orthorhombic Ag2CuF4 [Cmce, no. 64] ((001) biaxial strain, ε_∥ = +1%, ε_⊥ = 0) was studied in PBEsol, where its hole conductivity effective mass (directional harmonic mean) equals 1.618 mₑ, its max. atomic spin moment m_s equals 0.642 μB, its strain energy per atom equals 0.666 meV/atom and its mean biaxial stress (tension positive) equals 1.309 GPa.
monoclinic C10H10Br4N2Pt [C2/m, no. 12] (at the lattice parameters of C10H10Cl4N2Pt) was studied in HISS (remark: doubtful), where its hole conductivity effective mass (directional harmonic mean) equals 1.716 mₑ.
CuAu-ordered GaInP2 was studied in LDA, where its hole conductivity effective mass (directional harmonic mean) equals 0.129 mₑ.
Within PBEsol, tetragonal CdMg2Te4Zn [I-42m, no. 121] ((001) biaxial strain, ε_∥ = +2%, ε_⊥ = 0) is found to have a hole conductivity effective mass (directional harmonic mean) of 0.365 mₑ, a strain energy per atom of 6.439 meV/atom and a mean biaxial stress (tension positive) of 1.613 GPa.
monoclinic Br2ISc [C2/m, no. 12] was studied in LDA (remark: doubtful), where its hole conductivity effective mass (directional harmonic mean) equals 0.769 mₑ.
Within SCAN+rVV10, tetragonal N2OZr2 [I4/mmm, no. 139] (biaxially strained by +1% in the (100) plane) (remark: doubtful) is found to have a hole conductivity effective mass (directional harmonic mean) of 0.763 mₑ.
Within LDA, SnPt2S3Se3 [P3m1] (-1.6% biaxial strain in the (0001) plane) is found to have a hole conductivity effective mass (directional harmonic mean) of 0.565 mₑ.
orthorhombic tridymite (O2Si) [C2221, no. 20] was studied in PBEsol (remark: doubtful), where its hole conductivity effective mass (directional harmonic mean) equals 2.381 mₑ.
tetragonal CaO4Ru [I41/amd, no. 141] was studied in PBEsol, where its hole conductivity effective mass (directional harmonic mean) equals 3.001 mₑ and its max. atomic spin moment m_s equals 0.976 μB.
Within PBEsol, trigonal As2Ba3S8 [P-3m1, no. 164] (biaxially strained by +1.5% in the (0001) plane) (remark: doubtful) is found to have a hole conductivity effective mass (directional harmonic mean) of 0.713 mₑ.
Within r2SCAN, chalcopyrite ZnSiP2 [I-42d] (-1.6% biaxial strain in the (110) plane) is found to have a hole conductivity effective mass (directional harmonic mean) of 0.289 mₑ, a strain energy per atom of 6.314 meV/atom and a mean biaxial stress (tension positive) of -3.394 GPa. When unstrained ZnSiP2 (I-42d) is measured, the hole mass is 0.4 m_e (300 K, Hall effect).
Within r2SCAN, tetragonal Al2CaS4 [I422, no. 97] (uniaxial [100] strain of +1.6%) is found to have a hole conductivity effective mass (directional harmonic mean) of 1.171 mₑ, a strain energy per atom of 0.550 meV/atom and a uniaxial normal stress (compression negative) of 0.554 GPa.
tetragonal Ca2Lu2O5 [P4/mmm, no. 123] was studied in HISS+SOC (remark: doubtful), where its hole conductivity effective mass (directional harmonic mean) equals 1.329 mₑ.
alpha-SeSn (uniaxial [001] strain of +1.5%) was studied in rev-vdW-DF2, where its hole conductivity effective mass (directional harmonic mean) equals 0.266 mₑ, its strain energy per atom equals 0.372 meV/atom and its uniaxial normal stress (compression negative) equals 0.318 GPa. Experimentally, unstrained SeSn (orthorhombic, distorted NaCl, Pnma) has a hole mass of 0.15 m_e.
Within rev-vdW-DF2, SnS2 [R-3m] (+1% biaxial strain in the (10-10) plane) (remark: doubtful) is found to have a hole conductivity effective mass (directional harmonic mean) of 1.103 mₑ.
Within r²SCAN+rVV10, trigonal S3Se3SnZr2 [P3m1, no. 156] is found to have a hole conductivity effective mass (directional harmonic mean) of 0.289 mₑ.
Within LAK, monoclinic BaHfO8Sb2 [C2/m, no. 12] (at the lattice parameters of BaHfAs2O8) (remark: doubtful) is found to have a hole conductivity effective mass (directional harmonic mean) of 2.574 mₑ.
Within rSCAN, cubic OSr [Pm-3m, no. 221] is found to have a hole conductivity effective mass (directional harmonic mean) of 0.776 mₑ.
SnH3Cl [Cmc21] was studied in r²SCAN+D3(BJ), where its hole conductivity effective mass (directional harmonic mean) equals 1.593 mₑ.
tetragonal CdN2Zr [I41/amd, no. 141] (at the lattice parameters of MgZrN2) was studied in PBEsol (remark: doubtful: the gap is so narrow that the bands may be inverted), where its hole conductivity effective mass (directional harmonic mean) equals 0.486 mₑ.
In3Al2P3Sb2 [Imm2] was studied in mBEEF, where its hole conductivity effective mass (directional harmonic mean) equals 0.211 mₑ and its median optical transition energy equals 4.213 eV.
Within r2SCAN, monoclinic C3Ge2InNSi [Pm, no. 6] (at the lattice parameters of GaSiGe2C3N) is found to have a hole conductivity effective mass (directional harmonic mean) of 0.576 mₑ.
orthorhombic Cd4OS3 [Pmn21, no. 31] (uniaxial [100] strain of -1.5%) was studied in PBEsol, where its hole conductivity effective mass (directional harmonic mean) equals 0.256 mₑ, its strain energy per atom equals 0.801 meV/atom and its uniaxial normal stress (compression negative) equals -0.739 GPa.
orthorhombic CFN [Pmmn, no. 59] was studied in r²SCAN+D3(BJ) (remark: doubtful), where its hole conductivity effective mass (directional harmonic mean) equals 2.459 mₑ.
Within LAK, Rb2SiAsP [Ima2] is found to have a hole conductivity effective mass (directional harmonic mean) of 0.883 mₑ.
Within r2SCAN, monoclinic K2SSeTeZn2 [Cm, no. 8] (remark: doubtful) is found to have a hole conductivity effective mass (directional harmonic mean) of 0.544 mₑ.
Within HSE06, orthorhombic Cs3O4V [Imm2, no. 44] (at the lattice parameters of Cs3TaO4) (remark: doubtful) is found to have a hole conductivity effective mass (directional harmonic mean) of 4.584 mₑ.
rhombohedral Au3BiNa2PRb [R3m, no. 160] was studied in AM05, where its hole conductivity effective mass (directional harmonic mean) equals 0.216 mₑ.
Within rSCAN, Ge6SnSi3C6 [Pm] (-1% biaxial strain in the (001) plane) (remark: doubtful) is found to have a hole conductivity effective mass (directional harmonic mean) of 0.472 mₑ.
monoclinic Cl4F2SnTl2 [C2/m, no. 12] ((001) biaxial strain, ε_∥ = +2%, ε_⊥ = 0) was studied in vdW-DF-cx, where its hole conductivity effective mass (directional harmonic mean) equals 0.828 mₑ.
Within r2SCAN, polar orthorhombic HfO2 [Pca21, no. 29] is found to have a hole conductivity effective mass (directional harmonic mean) of 1.899 mₑ.
monoclinic Al3GaIn6P10 [Pm, no. 6] was studied in r2SCAN, where its hole conductivity effective mass (directional harmonic mean) equals 0.257 mₑ.